[vdW-DF3-opt2] Cu3Au-type TiPt3 (remark: doubtful): density of states N(E) averaged over approximately E_F ± 0.2 eV = 0.463 states/eV per atom, mean magnitude of the group velocity on the Fermi surface = 2.369 10⁵ m/s
[PBEsol] FeZn6 in Fm-3m, cubic: density of states N(E) averaged over approximately E_F ± 0.2 eV = 0.310 states/eV per atom, near-E_F spin polarization = 23.03 %, isotropic shear modulus μ (Hill approximation) = 52.65 GPa, Hill Young's modulus E_H = 136.1 GPa, elastic stiffness coefficient c11 = 150.4 GPa, elastic stiffness coefficient c12 = 88.45 GPa
[vdW-DF-cx] Pd5Mn2Sb in I4/mmm (remark: not the ground state): density of states N(E) averaged over approximately E_F ± 0.2 eV = 0.523 states/eV per atom, near-E_F spin polarization = -2.86 %, highest spin magnetic moment among all atomic sites = 3.736 μB
[LAK] In4AlPSb4 in R3m, rhombohedral: density of states N(E) averaged over approximately E_F ± 0.2 eV = 0.034 states/eV per atom
[HISS] NbAgCu4 in F-43m, cubic: density of states N(E) averaged over approximately E_F ± 0.2 eV = 0.322 states/eV per atom, isotropic shear modulus μ (Hill approximation) = 71.62 GPa, Hill Young's modulus E_H = 185.8 GPa, elastic stiffness coefficient c11 = 234.5 GPa, elastic stiffness coefficient c12 = 112.0 GPa, elastic stiffness coefficient c44 = 79.55 GPa
[optB88-vdW] HfNi2Al5 in I4/mmm, tetragonal, -1.5% biaxial strain in the (001) plane: density of states N(E) averaged over approximately E_F ± 0.2 eV = 0.291 states/eV per atom, E_strain = 4.415 meV per atom, mean in-plane normal stress in the tension-positive convention = -3.484 GPa
[PBEsol] Cr2Mn3Al in P4/mmm, tetragonal, at 7.5 GPa: density of states N(E) averaged over approximately E_F ± 0.2 eV = 0.687 states/eV per atom
[LDA] Ta2Re4W in C2/m: density of states N(E) averaged over approximately E_F ± 0.2 eV = 0.709 states/eV per atom
[TASK] IrPtNi3Al5 in P4mm, tetragonal, -1.2% biaxial strain in the (001) plane: density of states N(E) averaged over approximately E_F ± 0.2 eV = 0.302 states/eV per atom
[rSCAN] B20 chromium monogermanide in P2_13, cubic, -1% biaxial strain in the (001) plane: density of states N(E) averaged over approximately E_F ± 0.2 eV = 0.572 states/eV per atom, near-E_F spin polarization = -24.94 %, highest spin magnetic moment among all atomic sites = 2.038 μB
[r2SCAN] Fe4Co4PtNi in Amm2: density of states N(E) averaged over approximately E_F ± 0.2 eV = 0.735 states/eV per atom, near-E_F spin polarization = -66.62 %, highest spin magnetic moment among all atomic sites = 2.961 μB
[PBEsol] HfRh in P4/mmm, tetragonal, on the lattice of NbRh: density of states N(E) averaged over approximately E_F ± 0.2 eV = 0.846 states/eV per atom, mean magnitude of the group velocity on the Fermi surface = 6.146 10⁵ m/s
[r2SCAN] WNi8 in I4/mmm, +2.4% uniaxial strain along [100]: density of states N(E) averaged over approximately E_F ± 0.2 eV = 1.163 states/eV per atom, E_strain = 4.804 meV per atom, uniaxial stress (tension positive) = 5.554 GPa
[r2SCAN] Pd4Ni5 in I4/m: density of states N(E) averaged over approximately E_F ± 0.2 eV = 0.815 states/eV per atom, near-E_F spin polarization = -69.47 %, highest spin magnetic moment among all atomic sites = 0.991 μB
[PBEsol] FeRhIr4 in Amm2, orthorhombic: density of states N(E) averaged over approximately E_F ± 0.2 eV = 1.111 states/eV per atom, near-E_F spin polarization = 19.36 %, highest spin magnetic moment among all atomic sites = 2.354 μB
[HSE03] TaMo3 in Immm, orthorhombic: density of states N(E) averaged over approximately E_F ± 0.2 eV = 0.376 states/eV per atom